Calculated properties

initially bare amorphous InGaZnO4, after adsorbing 12.0 H per nm², 1.16 nm² cell by r²SCAN+rVV10 (remark: a rebuilt layer, which a real surface needn't reach; one patch of a glass that a learned potential made) => highest occupied level of the slab's upper half (relative to vacuum) -5.37 eV, lowest unoccupied level of the slab's upper half (relative to vacuum) -3.49 eV
the gas-phase dissociative electron attachment e⁻ + BMe2(AsH3) → BMe(AsH3) + CH3⁻ by PBE0-D3(BJ)//ωB97X-D3(BJ) (remark: not checked against measurements; a ground state's spin is unsure; the neutral has a lower form) => thermochemical threshold energy at 0 K 3.97 eV
β-Ga2O3 (C2/m, no. 12), Mg–vacancy defect pair (Mg_Ga–Vac_O), charge: 0 e, spin: 1/2, sites: O (CN = 3, mean d(O–Ga) = 1.91 Å) and Ga (CN = 6, mean d(Ga–O) = 2.00 Å), approx. symmetry: C1 by DD-PBE0 on HSE06 geometries (remark: this charge is never the stable one) => net spin on all the Ga atoms 0.60 electrons, net spin on all the Mg atoms 0.06 electrons, net spin on all the O atoms 0.34 electrons
*N2H4 → *NH2NH + *H on Mo(110) predosed with bromine to 6.2 atoms nm⁻², periodic surface cell of 1.12 square nanometres by rev-vdW-DF2 => N-H distance in the transition state (breaking bond) 1.43 Å, magnitude of the transition state's imaginary frequency (rigid slab) 1338 cm-1, net Bader charge on the adsorbate in the transition state -0.35 e, zero-point correction to the forward barrier -0.22 eV